DFT-PBEsol gives diffusion of S along the fcc Ir Σ5 (310)[001] symmetric tilt GB (remark: the same calculation in r2SCAN missed its lab check) a diffusion activation energy along [001], including any defect formation of 1.49 eV, a diffusion activation energy along [1-30], including any defect formation of 1.43 eV, an activation energy in the easiest direction minus the bulk value of -1.59 eV and a lowest grain-boundary diffusion activation energy relative to bulk, including the segregation energy of -3.63 eV. r²SCAN on HSE06 geometries predicts that a nearest-neighbor Vac_O–Ti_Hf pair in HfO2 [No. 29] (charge -1, spin 1/2, on the O site with 4 Hf at a mean 2.18 Å, about C1 symmetry, nucleus: Hf with 6 O at 2.05 to 2.22 Å, 3.35 Å from the atom with the most spin, mean of 2 alike) (remark: the electron may be partly the host's own) has a ∫(ρ↑ − ρ↓) dV over the atom's Voronoi cell of -0.008 electrons. r²SCAN ΔSCF gives a nearest-neighbor C_N–B_N pair in h-BN [No. 194] (at the measured lattice, charge -1, atom: C with 3 B at 1.49 to 1.51 Å, part of the defect) (remark: such values missed their lab check) a C 1s binding energy minus that of carbon substituting for nitrogen in charge state -1 of 0.78 eV, an initial-state contribution to the C 1s core-level shift relative to substitutional C on the N site in charge state -1 of 1.38 eV and a C 1s XPS shift due to final-state effects (referenced to carbon substituting for nitrogen in the -1 charge state) of -0.60 eV. DD-r²SCAN gives Ge on Al's site next to a vacancy of Al in alpha-Al2O3 [R-3c] (in its lowest form at each charge) (remark: not checked against measurements) a minimum principal component of the elastic dipole tensor, charge state -2, Fermi level at the valence band maximum (positive for expansion) of 1.5 eV, an intermediate principal value of the force dipole tensor (elastic dipole, positive for dilation of the crystal) in the -2 charge state, E_F at the valence band top of 11.5 eV and a highest elastic dipole principal value for the defect with charge -2, Fermi level at the top of the valence band (expansion positive) of 11.5 eV. PBE0-D3(BJ)/SMD//B3LYP-D4 predicts that the Si-Si bond-breaking attack of HF2⁻(aq) on the Si(SiH3)F2-SiH3 cluster model of silicon (1 further explicit water, etchant at 1 mol/L, associative path) (remark: this method missed its lab check; no saddle was found, so a constrained structure stands in for it; in ωB97M-V/SMD it lies below a neighboring minimum, so is no barrier from that side; with so few waters the separated reactants lie too high, so the etchant seems too reactive) has a ΔG‡(TS1) vs. separated reactants (Si–F formation + H transfer, 25 °C) of 31.5 kJ mol⁻¹. DFT-HSE06 predicts that an O vacancy near the interface of GeO2 on Ge(111) (3.6 Å into the amorphous GeO2 from interface 1, at a site bonded to 2 Ge) (remark: one site in one model; one charge is only metastable; this method missed its lab check) has a 0/-1 CTL with respect to the VBM of Ge of 1.59 eV, a trap depth below the Ge conduction band, 0/-1 transition of -0.93 eV, a (0/-1) charge transition level above the a-GeO2 VBM of 4.99 eV, an E_c − E(0/-1), amorphous GeO2 of 0.19 eV, a 0/-2 CTL with respect to the VBM of Ge of 1.39 eV and a trap depth below the Ge conduction band, 0/-2 transition of -0.73 eV. PBEsol ΔSCF on r²SCAN+rVV10 geometries gives a C atom (bonded to 3 H and O; one of 5 alike) of intact adsorbed Ta(OMe)5 on SiO2(101) (α-cristobalite, single SiOH: 4.9 nm⁻²) (coverage 0.61 per nm²) (remark: its lab check passed, but had no case like this) a C 1s core ionization energy (relative to the vacuum level of the surface with no adsorbate, calibrated using one experimental peak) of 291.51 eV. HSE06 on r²SCAN geometries gives an O atom (bonded to 3 Ga; 2.35 Å from the defect) at an O vacancy with one H 2.6 Å away (charge -1; as H on metal; the missing O was bonded to 4 Ga; the metals nearest to the vacant site are Ga at 1.5 Å, Ga at 1.8 Å, Ga at 2.3 Å, Ga at 2.3 Å and Ga at 3.3 Å) in Ga2O3 in the amorphous phase (remark: such values missed their lab check; a learned potential made the glass; metals trap two of the electrons) an oxygen-17 quadrupolar coupling C_Q of -4.68 MHz.